DFT results

Within RPBE ΔSCF on r2SCAN+rVV10 geometries, a surface Co atom (bonded to 7 Si, and to Cl of the adsorbate; 0.5 Å below the adsorbate-free surface's top heavy atom; one of 2 alike) beside intact adsorbed MoCl5 on clean CoSi2(111) with the surface stacking sequence Si/Co/Si (areal coverage of 0.91 per square nanometer) (remark: its lab check passed, but had no case like this; its calibration, in a metal, may not carry over; at best metastable, as a reacted form is lower) is found to have a binding energy of the Co 2p3/2 photoemission line (zero at the Fermi level, calibrated using one measured line) of 778.32 eV.

A surface Co atom (bonded to 9 Co, and to Ti of the adsorbate; 0.1 Å below the adsorbate-free surface's top heavy atom; one of 2 alike) beside the adsorbed product of the step TiCl3* → TiCl2* + Cl* (earlier: TiCl4 dissociates at its bond to Cl) on Co(0001) (clean surface) (areal coverage of 1.19 per square nanometer) was studied in PBEsol ΔSCF on r2SCAN+rVV10 geometries (remark: its lab check passed, but had no case like this; its calibration, in a metal, may not carry over; the product may have lower forms; about the mean of a spin-split line), where its binding energy of the Co 2p3/2 photoemission line (zero at the Fermi level, calibrated using one measured line) equals 778.41 eV.